First-principles data

Formula, Symmetry, System, Functional, Remark, Result
diamond cubic Si, "Fd3̄m, no. 227", "hydrogen at an interstitial site, spin state with total moment 1 μB for defect charge 0 and 0 μB for defect charge -1, metastable form of the defect at charge 0", r²SCAN, one charge is never the lowest (negative U); such values missed their lab check, "emission FWHM at 0 K for electron capture in charge state 0 0.14 eV; spectral width of the emission at T = 0 K (h⁺ capture, initial q = -1) 0.11 eV"
quartz (O₂Si), "P3₂21, no. 154", "yttrium-for-silicon substitution, spin state with total moment 2 μB for defect charge +1 and 1 μB for defect charge 0", HISS, it has rearranged away from the named sites; the same atoms are lower as another defect; such values missed their lab check, emission FWHM at 0 K for electron capture in charge state +1 0.62 eV
monoclinic HfO₂, -, "ruthenium at an interstitial site, spin state with total moment 1 μB for defect charge +1 and 0 μB for defect charge 0", DD-r2SCAN, the host also self-traps holes; such values missed their lab check, "spectral width of the emission at T = 0 K (h⁺ capture, initial q = 0) 0.47 eV"
CuAu-I ordered In₀.₅Ga₀.₅As, "P4̄m2, no. 115", "missing indium atom, spin state with total moment 2 μB for defect charge -1 and 1 μB for defect charge -2", HSE, such values missed their lab check, "spectral width of the emission at T = 0 K (h⁺ capture, initial q = -2) 0.09 eV"
4H-CSi, -, "complex formed by a titanium-for-silicon substitution and a missing carbon atom, hk configuration, C(h) and Si(k) sites, total magnetic moment 1 μ_B for q = +1 and 0 μ_B for q = 0", r²SCAN, the spin is unsure; a lower electronic state was found; such values missed their lab check, "emission FWHM at 0 K for electron capture in charge state +1 0.36 eV; spectral width of the emission at T = 0 K (h⁺ capture, initial q = 0) 0.37 eV"
baddeleyite (O₂Zr), -, "cobalt-for-zirconium substitution, spin state with total moment 4 μB for defect charge -1 and 3 μB for defect charge -2", HSE, such values missed their lab check, emission FWHM at 0 K for electron capture in charge state -1 0.55 eV
corundum (Al₂O₃), -, "phosphorus-for-aluminum substitution, spin state with total moment 1 μB for defect charge +1 and 0 μB for defect charge 0", DD-r2SCAN, one charge is never the lowest (negative U); such values missed their lab check, "emission FWHM at 0 K for electron capture in charge state +1 0.92 eV; spectral width of the emission at T = 0 K (h⁺ capture, initial q = 0) 0.83 eV"
InGaZnO4, P2/m, "Cr on Ga's site, with its cations ordered, net spin 1 μB at charge +2 and 2 μB at charge +1", HISS, such values missed their lab check, emission FWHM at 0 K for electron capture in charge state +2 0.57 eV